Calculated properties

At the harmonic transition-state theory on RPBE//rev-vdW-DF2 level, the reaction CH3CH2CH3* → CH3CH2CH2* + H* on Ru(10-15) (remark: the reactant is unbound in this method, so this means little) shows a log₁₀ of the forward rate constant k$_{f}$ (s⁻¹) at 200 °C of 6.1, a log₁₀ of the forward rate constant k$_{f}$ (s⁻¹) at 300 °C of 7.2 and a log₁₀ of the forward rate constant k$_{f}$ (s⁻¹) at 400 °C of 8.0. According to harmonic transition-state theory on r2SCAN+rVV10//rev-vdW-DF2, the reaction HF* → F* + H* on Mo(321) precovered with 10.8 F per nm² (1.11 nm² cell) (remark: the same calculation in rev-vdW-DF2 missed its lab check on clean surfaces' barriers; the barrier may be too high, as the path starts above the reactants' lowest state) has a log₁₀ of the forward rate constant k$_{f}$ (s⁻¹) at 200 °C of 6.9, a log₁₀ of the forward rate constant k$_{f}$ (s⁻¹) at 300 °C of 7.8, a log₁₀ of the forward rate constant k$_{f}$ (s⁻¹) at 400 °C of 8.4, a 300 °C reverse rate constant per site at unit coverages, log10(k/s⁻¹) of 0.8 and a log10 of the reactive sticking coefficient at 300 °C, neglecting site blocking by the layer of -3.8.